{"compound": "TlNi₃O₆", "space_group": "C2/m", "system": "(010)-oriented surface, thickness t = 16.9 Å", "method": "r²SCAN+rVV10", "largest local magnetic moment (spin contribution) [μ_B]": 0.816}
{"compound": "VOF", "space_group": "P41212", "system": "(001) surface, 9.1 Å film", "method": "HSE06", "largest local magnetic moment (spin contribution) [μ_B]": 1.648}
{"compound": "Na2MnSnO4", "space_group": "P2/m", "method": "HSE06", "largest local magnetic moment (spin contribution) [μ_B]": 4.560}
{"compound": "double perovskite Ca₂CrSbO₆", "system": "(010)-oriented surface, thickness t = 11.0 Å", "method": "HSE12s", "largest local magnetic moment (spin contribution) [μ_B]": 2.572}
{"compound": "MnTiF₆", "space_group": "Fm-3m", "system": "(001)-oriented surface, thickness t = 7.9 Å", "method": "PBEsol", "largest local magnetic moment (spin contribution) [μ_B]": 4.216}
{"compound": "Ra₂IrNiO₆", "space_group": "Fm-3m", "method": "r²SCAN+rVV10", "largest local magnetic moment (spin contribution) [μ_B]": 1.754}
{"compound": "TiHf₂NbO₈", "space_group": "Cmmm", "method": "r²SCAN+D3(BJ)", "largest local magnetic moment (spin contribution) [μ_B]": 0.696}
{"compound": "FeTeO3F", "space_group": "P21/c", "system": "(001) surface, 6.2 Å film", "method": "r²SCAN", "remark": "not the ground state", "largest local magnetic moment (spin contribution) [μ_B]": 3.848}